Simulation summary

At the WC level, Rb(i)[0] in Rb2Li4SbBi (space group Pmm2) (32-atom cell, μ_i = μ_i(pure element)) (remark: doubtful: it includes the strain energy of another functional's geometry) shows a ΔE_f of 1.20 eV.

At the DFT-r2SCAN level, V(Pd)[0] in IrPdCuGa (space group F-43m) (32-atom cell, μ_i = μ_i(pure element)) shows a ΔE_f of 1.24 eV.

At the DFT-PBEsol level, V(Cs)[0] in CsBiNb2O7 (space group Pmc21) (44-atom cell, μ_i = μ_i(pure element)) shows a ΔE_f of 4.87 eV.

At the DFT-HSE06 level, V(Sn)[0] in Ca2SnS4 (space group Pbam) (28-atom cell, μ_i = μ_i(pure element)) (remark: doubtful: it includes the strain energy of another functional's geometry) shows a ΔE_f of 6.79 eV.

At the PET-OMat-S (machine-learned potential) level, V(Sc)[0] (12-fold site) in Sc5NCl8 (space group C2/m) (28-atom cell, μ_i = μ_i(pure element)) shows a ΔE_f of 1.78 eV.

At the DFT (LDA) level, Si(Ge)[0] (site 5 of 5) in SiGe5N8 (space group Pm) (28-atom cell, μ_i = μ_i(pure element)) (remark: doubtful: it includes the strain energy of another functional's geometry) shows a ΔE_f of -2.41 eV.

According to DFT-PBEsol, Fe(Si)[0] in Fe6BSi2 (space group P31m) (27-atom cell, μ_i = μ_i(pure element)) (remark: doubtful) has a ΔE_f of 1.84 eV.

According to DFT-HSE06, Cu(La)[0] in CaLa2Cu2Al7 (space group C2/m) (36-atom cell, μ_i = μ_i(pure element)) (remark: doubtful: it includes the strain energy of another functional's geometry) has a ΔE_f of 2.07 eV.